First-principles data

substrate-free cubic CeO2 film (Fm-3m fluorite phase, (110) orientation, 8 cation layers), surface oxygen replaced by chlorine (2 Cl per O), 1 O exchanged per side per 42 Å² by r2SCAN+rVV10 (remark: the same calculation in HSE06 missed its lab check; the k-mesh can miss a band edge) => ionization energy from the bulk VBM averaged over both surfaces 8.66 eV
RuCp adsorbed on Ru(0001) precovered with 3.9 O per nm², 1.02 nm² cell by r2SCAN+rVV10//rev-vdW-DF2 (remark: the same calculation in rev-vdW-DF2 missed its lab check on clean surfaces) => formation energy w.r.t. Ru(s) + CH4(g) + H2(g) 6.09 eV, adsorption energy penalty vs. the clean surface (positive = weaker binding) 0.64 eV